Simulation summary

Calculations on Mn7Pd9 [No. 139] with BEEF-vdW (remark: not the ground state) yield an average DOS within approximately ±0.4 eV of the Fermi level of 0.443 states/eV per atom, a spin polarization near the Fermi level of -30.89 % and a max. atomic spin moment m_s of 3.966 μ_B.

With vdW-DF-cx, we obtain for TiW3Si2C6 [No. 156] (remark: doubtful: the average over energy may be far from the value at the Fermi level itself, and can even change the other way) an average DOS within approximately ±0.4 eV of the Fermi level of 0.388 states/eV per atom.

Calculations on Y2FeC [No. 71] (non-spin-polarized) with DFT-LDA yield an average DOS within approximately ±0.4 eV of the Fermi level of 0.936 states/eV per atom.

Calculations on Rh4NiPdZn6 [No. 139] with DFT (r2SCAN) yield an average DOS within approximately ±0.4 eV of the Fermi level of 0.522 states/eV per atom.

With DFT (PBEsol), we obtain for Nb3GaC2 [P63/mmc] (on the lattice of W3GaC2) an average DOS within approximately ±0.4 eV of the Fermi level of 0.281 states/eV per atom.

Calculations on Ta2Ag9Ni [No. 123] (same cell size and shape as Ta2Pt9Ni) with DFT (r2SCAN) yield an average DOS within approximately ±0.4 eV of the Fermi level of 0.775 states/eV per atom and a spin polarization near the Fermi level of 0.01 %.

With r2SCAN+D3(BJ), we obtain for Pt3MoSe6Te2 [Pmm2] an average DOS within approximately ±0.4 eV of the Fermi level of 0.570 states/eV per atom.

Calculations on NbSi7C8 [No. 156] with DFT-LDA yield an average DOS within approximately ±0.4 eV of the Fermi level of 0.126 states/eV per atom.